Crystal  System  Theory  Remark  Result
a regular Si-O bond near the interface of HfO2/nitrided SiO2 on Si(001)  1.4 Å into the amorphous SiO2 from interface 2, the first interface of SiO2 with HfO2, total charge 0, reaction: Si-O + H2 → Si-H + H-O  HISS  one path at one site in one model; an end point may not be fully relaxed; not checked against measurements  reverse activation energy 0.61 eV
gallium nitride (GaN)  B-Ca pair (B_Ga–Ca_Ga), charge 0, spin 1/2, about Cs symmetry, nucleus: Ga with 4 N at 1.92 to 2.02 Å, 5.25 Å from the atom with the most spin, mean of 2 alike  HSE06  the isotropic part lacks core polarization  A_iso(⁶⁹Ga) -8.48 MHz; ⁶⁹Ga anisotropic hyperfine parameter b (A∥ = a + 2b) 0.68 MHz
Si-Ge bond breaking by HF(aq) in SiGe modeled as a SiH₂(GeH₃)-GeH₃ cluster  1 further explicit water, etchant at 1 mol/L, associative path  LC-ωPBE-D3(BJ)/SMD//B3LYP-D4  this method missed its lab check; the change with temperature is unreliable; ωB97M-V's barriers for Ge and SiGe are far above those from measured etch rates  log10 of the per-bond transition state theory rate in s⁻¹ at 80 °C in 1 M etchant -10.9
oxidation of the SiF₃-H Si-H bond by H₂O₂ in F⁻-containing aqueous solution  extra explicit H2O: 3, etchant: 1 M and preassociated, oxidation: multistep  r2SCAN-D4/SMD//B3LYP-D4  this method missed its lab check  complexation free energy at 25 °C (reactant complex minus separated reactants) 16.1 kJ mol⁻¹; Gibbs free energy of the first intermediate (adduct) relative to the separated reactants at 25 °C -1.7 kJ mol⁻¹; ΔG(TS2, Si–O formation + H transfer) vs. separated reactants at 25 °C 22.7 kJ mol⁻¹; relative Gibbs energy of the adduct INT2 (25 °C, separated reactants as zero) -2.1 kJ mol⁻¹; Gibbs free energy of TS3 (Si-O bond cleavage) relative to the separated reactants at 25 °C 5.5 kJ mol⁻¹; Gibbs free energy of the third intermediate (adduct) relative to the separated reactants at 25 °C -8.8 kJ mol⁻¹
gas-phase protonolysis of CpTa(CO)4 by HI, giving TaI(CO)₄ and CpH  -  ωB97X-D3(BJ)  -  entropy of activation at 298 K and 1 bar from the separated reactants, singlet pathway -157.1 J/(mol K); ZPVE correction to ΔH‡ (singlet path, separated-reactant reference) 5.7 kJ mol⁻¹
SiHCl₃* → SiHCl₂* + Cl* on Si-terminated Mo₃Si(110) with 8.9 Cl nm⁻² preadsorbed  1.35 nm² of surface per periodic cell  harmonic transition-state theory on r2SCAN+rVV10//rev-vdW-DF2  the same calculation in rev-vdW-DF2 missed its lab check on clean surfaces' barriers; the saddle has no imaginary mode on a rigid slab; the surface itself rearranges; the layer rearranges into a higher form than its reference, and a lower one may exist; DFT didn't follow the whole path; the saddle is mainly another motion than the bond's breaking  log10 of the forward rate constant in s⁻¹ at 200 °C -26.8; log10 of the forward rate constant in s⁻¹ at 300 °C -20.3; log10 of the forward rate constant in s⁻¹ at 400 °C -15.7; log10 γ (reaction probability per gas-phase collision with the surface, no blocking by the layer, 300 °C) -33.1
amorphous In-Zn oxide (In:Zn = 1:5)  O atom (bonded to 1 In and 3 Zn; 3.07 Å from the defect) at an O vacancy holding one H (charge +1; as H on metal; the missing O was bonded to 4 Zn; nearest metals Zn at 1.9 Å, Zn at 2.0 Å, Zn at 2.2 Å, Zn at 2.3 Å and Zn at 2.7 Å)  r2SCAN  not checked against measurements; a learned potential made the glass; without the cell's charged background, about 0.2 eV higher per unit of positive charge; with the core hole its sign may differ  ΔEB(O 1s, initial state) with respect to the pristine-film O average 0.04 eV; initial-state contribution to the O 1s binding energy shift, referenced to the same atom with no defect present 0.35 eV
adsorbate-free β-Si₃N₄(10-10)  C atom (in C2H3O2; bonded to 2 O and C) of reacted acetic acid (split into C2H3O2 (on Si) and H (on N)), surface concentration Γ = 0.76 nm⁻²  r2SCAN ΔSCF on r2SCAN+rVV10 geometries  not checked against measurements; other products may be lower  C 1s BE shift due to initial-state effects (ref. C bound to 2 O and C in AcOH vapour) 3.38 eV
hexagonal lanthanum oxide  Ni-for-La substitution (Ni_La), charge +1, spin 2, about Cs symmetry, nucleus: La with 7 O at 2.37 to 2.76 Å, 3.93 Å from the atom with the most spin, mean of 2 alike  DD-PBE0 on HSE06 geometries  a lower, rearranged state exists  N↑ − N↓ in the atom's Voronoi cell 0.004 electrons
gaseous Cr(CO)4(NH3)  name: amminetetracarbonylchromium  ωB97X-D3(BJ)  -  stockholder (Hirshfeld) charge on Cr 0.27 e; minimum Hirshfeld charge on a single CO ligand -0.16 e; highest Hirshfeld charge on any carbonyl ligand -0.10 e; Hirshfeld fragment charge of the coordinated ammonia molecule 0.24 e
Si-O bond breaking by H₃PO₄(aq) in SiO₂ modeled as a SiF₃-OSi(OH)₃ cluster  etchant at 1 mol/L, no additional explicit waters, associative path  ωB97M-V/SMD//B3LYP-D4  this method missed its lab check  electronic energy of the pre-reaction complex with respect to the separated reactants -48.9 kJ mol⁻¹; electronic energy of the Si–O bond-forming first transition state with respect to the separated reactants -44.8 kJ mol⁻¹; Eel(INT1, adduct) − Eel(separated reactants) -50.2 kJ mol⁻¹; electronic energy change from the isolated reactants to transition state 2 (hydrogen transfer) -3.3 kJ mol⁻¹; electronic energy change on forming the second intermediate (an adduct) from the isolated reactants -12.3 kJ mol⁻¹; electronic energy ΔE of the third TS (rupture of the Si–O bond) measured from the isolated reactants -6.0 kJ mol⁻¹
the gas-phase ion-pair formation e⁻ + Ti(GeH3)Cl3 → Ti(GeH3)Cl2⁺ (rearranged) + Cl⁻ + e⁻  -  CCSD(T)//ωB97X-D3(BJ)  not checked against measurements; some of this molecule's thresholds have a large triples correction; a ground state's spin is unsure  thermochemical reaction threshold ΔE(0 K) 8.53 eV
amorphous In-Ga-Zn oxide (In:Ga:Zn = 1:4:1)  H atom (neighbours In at 1.83 Å (which has 5 O), Ga at 1.84 Å (4 O); nearest O at 2.32 and 2.53 Å) at an O vacancy holding two H (charge 0; as two H on metals; the missing O was bonded to 1 In, 1 Ga and 2 Zn; nearest metals Zn at 1.9 Å, Zn at 2.0 Å, In at 2.2 Å, Ga at 2.3 Å and Ga at 3.6 Å)  LAK on r2SCAN geometries  such values missed their lab check, which had only other elements; a learned potential made the glass; includes a lasting rearrangement of the glass  ²H quadrupole coupling constant C_Q 0.070 MHz; asymmetry ηQ of the quadrupole coupling tensor 0.09
the aqueous cleavage of the Ta-O bond of TaO(OH)2-OTaO(OH)2 (a cluster model of Ta2O5) by HF  2 further explicit waters, etchant at 1 mol/L, an alternative to the lowest path found, a path on which the metal first binds the new group  ωB97M-V/C-PCM//B3LYP-D4  this method missed its lab check; the metal has fewer neighbors than in many solids, so may react far more easily than its film; the metal may hold too few waters; ωB97M-V's barriers on metals are below measured ones; forms with a further bridge, which can be much lower, were left out  activation free energy at 25 °C (largest rise from the reactants or any earlier minimum) 90.8 kJ mol⁻¹
amorphous In-Ga-Zn-O (In:Ga:Zn = 3:1:1)  O atom (bonded to 1 In and 2 Ga at 1.85 to 2.04 Å), undefected host, quenched structure no. 6  r2SCAN with semicore states  such values missed their lab check; a learned potential made the glass  NQCC C_Q for ¹⁷O 5.00 MHz
N out-diffusion at the Co/Si-terminated CoSi(100) surface  N areal density 1.3 nm⁻², from the energetically preferred site 2.15–4.3 Å below the surface to that in the top 2.15 Å  RPBE + harmonic transition-state theory on rescaled rev-vdW-DF2 geometries and vibrations  not checked against measurements; a lower route may have been missed  log10 k (k in s⁻¹) at 200 °C 3.1; log10 k (k in s⁻¹) at 300 °C 4.9; log10 k (k in s⁻¹) at 400 °C 6.1